{"formula": "La8As4Sb3P", "sg": "No. 139", "case": "+3% uniaxial strain along [001]", "xc": "SOGGA", "energy difference ΔE with respect to the unstrained lattice [meV per atom]": 11.74, "uniaxial normal stress (compression negative) [GPa]": 4.055}
{"formula": "Pb3SeO6", "sg": "No. 148", "case": "on the lattice of Ba3SeO6", "xc": "HSE06", "calculated lowest direct band-gap energy E_dir [eV]": 2.678, "directionally averaged hole effective mass (harmonic mean) [m0]": 0.894}
{"formula": "HfWSi2C4", "sg": "P3m1", "case": "P3m1 order with 30% unlike pairs", "xc": "PET-OMAD-S (machine-learned potential)", "Voigt–Reuss–Hill shear modulus [GPa]": 67.15, "polycrystalline Young's modulus (Hill) [GPa]": 180.8, "elastic stiffness c11 [GPa]": 326.1, "elastic stiffness c12 [GPa]": 119.4, "elastic stiffness c13 [GPa]": 127.4, "elastic stiffness c33 [GPa]": 370.0}
{"formula": "TiZrO4", "sg": "No. 12", "case": "+3% uniaxial strain along [001], other dimensions held", "xc": "HSE06", "energy at which optical absorption first reaches 10 per micrometre [eV]": 4.974, "589 nm reflectivity [%]": 12.83, "real part of the complex refractive index at 589 nm": 2.116, "589 nm extinction coefficient": 0.000, "real part of the complex refractive index at 193 nm": 2.084, "193 nm extinction coefficient": 1.185, "experimental value": "TiZrO4 (Pbcn): refractive index = 2.2 (film, at 500 nm)"}
{"formula": "V2CrTe6", "sg": "No. 12", "xc": "rev-vdW-DF2", "remark": "doubtful", "formation energy per atom [eV atom⁻¹]": -0.26}
{"formula": "Rb3CsAg2Bi2", "sg": "No. 6", "xc": "r²SCAN", "Voigt–Reuss–Hill shear modulus [GPa]": 6.07, "polycrystalline Young's modulus (Hill) [GPa]": 16.07, "Poisson's ratio (Voigt–Reuss–Hill average)": 0.324, "longitudinal sound speed in the polycrystalline material [km/s]": 2.120, "transverse wave speed c_T in a polycrystalline solid [km/s]": 1.083}
{"formula": "CuMnS2", "sg": "No. 194", "xc": "MACE-MPA-0 (machine-learned potential)", "Voigt–Reuss–Hill shear modulus [GPa]": 31.38, "polycrystalline Young's modulus (Hill) [GPa]": 80.84, "elastic stiffness c11 [GPa]": 80.82, "elastic stiffness c12 [GPa]": 22.30, "elastic stiffness c13 [GPa]": 49.89, "elastic stiffness c33 [GPa]": 275.5}
{"formula": "HfCuSi", "sg": "No. 194", "xc": "PET-OMat-S (machine-learned potential)", "lowest optical-branch frequency at the BZ center (negative for an imaginary mode) [1/cm]": 98.55}